1. orthorhombic Cs2Ni3Te4 (cesium nickel telluride) (space group Fmmm, orthorhombic), (110)-oriented surface, film thickness 8.5 Å: PBEsol WF 3.51 eV
2. rhombohedral Ta2VC2 (tantalum vanadium carbide) (space group R-3m, rhombohedral), (11-20)-oriented surface, film thickness 7.7 Å: PBEsol WF 3.70 eV
3. tetragonal YCo2BGe (100) (space group I4mm, tetragonal), film thickness 7.4 Å: r2SCAN+rVV10 WF 3.81 eV
4. tetragonal Ti3Se2 (titanium selenide) (space group I4/mmm, tetragonal), free-standing 2D crystal, 1 ML: HSE06+D3(BJ) (remark: doubtful) WF 4.25 eV
5. tetragonal BaTiNiAs2 (barium titanium nickel arsenide) (space group I-4m2, tetragonal), (100)-oriented surface, film thickness 6.0 Å: r2SCAN+rVV10 WF 3.72 eV
6. MgYAu4Zn2 (space group R-3m), (11-20) surface, 11.2 Å film: PBEsol WF 4.22 eV
7. hexagonal intermetallic Ca3PtAl3Sn2 (10-10) (space group P-62m, hexagonal), film thickness 12.5 Å: LDA WF 3.48 eV
8. trigonal TaNbN (tantalum niobium nitride) (space group P-3m1, trigonal), (11-20)-oriented surface, film thickness 9.3 Å: PBEsol WF 3.68 eV
9. trigonal Mn2Ga2Ge (manganese gallium germanide) (space group P-3m1, trigonal), (10-10)-oriented surface, film thickness 3.5 Å: HSE06 WF 4.25 eV
10. ScRh3 (space group Pm-3m), (311) surface, 4.7 Å film: r2SCAN+rVV10 WF 4.55 eV
11. LaYCu2Si2 (space group P-3m1), (11-20) surface, 4.1 Å film: r²SCAN (remark: doubtful: the cells may differ in a second way, such as a distortion that only some of them made, so their differences needn't come from the stated change) WF 2.97 eV
12. cubic intermetallic ZrNiCuAl (110) (space group F-43m, cubic), film thickness 6.5 Å: PBEsol WF 4.13 eV